Calculated properties

## cubic K3OI(100) with a cubic KF(100) overlayer
r2SCAN+rVV10 results
ideal work of separation: 0.538 J m⁻²
shortest interatomic distance across the interface: 2.65 angstrom
interfacial dipole: -0.614 eV

## a-In0.8Ta0.2O1.7/GaN interface
r2SCAN with hybrid band edges results
remark: a learned potential made the glass
valence band offset E_v(GaN) − E_v(In0.8Ta0.2O1.7): 1.27 eV

## Pna21 MgGeN2(010) on P21/m HfSe3(001)
r2SCAN+rVV10 results
ideal work of separation: 0.360 J m⁻²
shortest interatomic distance across the interface: 2.89 angstrom
interfacial dipole: 0.354 eV

## tetragonal SnO2(100) with a rhombohedral RbTbS2(10-11) overlayer
r2SCAN+rVV10 results
ideal work of separation: 0.655 J m⁻²
shortest interatomic distance across the interface: 2.34 angstrom
interfacial dipole: -2.14 eV